[RPBE] CuAu3 in Pm-3m: heat of formation = -0.03 eV/atom [experiment: CuAu3 (phase not stated): formation enthalpy -16.1 kJ/mol (298 K)]
[DFT-PBE] ordered Cd0.375Mg0.625S in P3m1, #156: heat of formation = -1.21 eV/atom
[DFT-PBEsol] Mg2Pd3O8 in P63mc: heat of formation = -1.17 eV/atom
[DFT-PBE] alpha-CsSnI3: heat of formation = -1.06 eV/atom
[DFT-PBE] Li6TeO6 in R-3, #148: heat of formation = -1.78 eV/atom
[PBE+D3] Ag2S in Pn-3m, #224 (remark: doubtful: it includes the strain energy of another functional's geometry): heat of formation = -0.04 eV/atom [experiment: Ag2S (P21/c): formation enthalpy -32.6 kJ/mol]
[DFT (r2SCAN)] HfZr2TiO8 in P-42m, #111 (remark: doubtful: it includes the strain energy of another functional's geometry): heat of formation = -3.70 eV/atom
[LAK] CaPbO3 in I4/mcm, #140: heat of formation = -1.88 eV/atom
[DFT-PBE] HfNbSi4 in Amm2, #38: heat of formation = -0.47 eV/atom
[DFT (r2SCAN)] CaCuH3 in Pm-3m: heat of formation = -0.36 eV/atom
[DFT (r2SCAN)] ZrS2 in I41/amd: heat of formation = -1.73 eV/atom [experiment: ZrS2 (P-3m1): formation enthalpy -135.3 kcal/mol (298 K)]
[DFT (LDA)] Cd5S3SeTe in Imm2: heat of formation = -0.56 eV/atom
[DFT-PBE] KHgBr3 in R3c, #161: heat of formation = -1.02 eV/atom [experiment: KHgBr3 (phase not stated): formation enthalpy -550.2 kJ/mol]
[DFT-PBE] Nb2O5 in P2/m, #10: heat of formation = -2.67 eV/atom [experiment: formation enthalpy -1899.5 kJ/mol (α, 298 K)]
[MACE-MPA-0 (machine-learned potential)] TiCrAlC in P3m1, #156, P3m1 configuration, 33% heteroatomic pairs: heat of formation = -0.47 eV/atom
[DFT (LDA)] Ga2NSb in Cm, #8 (remark: doubtful: it includes the strain energy of another functional's geometry): heat of formation = -0.08 eV/atom
[DFT (r2SCAN)] Ca3GeS in Pm-3m, #221: heat of formation = -1.10 eV/atom
[DFT (r2SCAN)] YInB2N4 in Cm, #8: heat of formation = -0.57 eV/atom
[DFT-PBE] NaLuVO4 in I4mm, #107: heat of formation = -2.60 eV/atom
[PBE+D3] LiAlBr4 in P-4m2: heat of formation = -1.19 eV/atom
[MACE-MPA-0 (machine-learned potential)] Au2In2SnSb in Pmm2, #25: heat of formation = -0.16 eV/atom
[DFT (r2SCAN)] AgAuCuBi in P3m1 (remark: doubtful: it includes the strain energy of another functional's geometry): heat of formation = 0.31 eV/atom
[DFT (r2SCAN)] ZnCl2, 2D sheet: heat of formation = -1.31 eV/atom
[DFT (LDA)] ZrTaNb2N4 in P3m1, #156 (remark: doubtful: it includes the strain energy of another functional's geometry): heat of formation = -1.90 eV/atom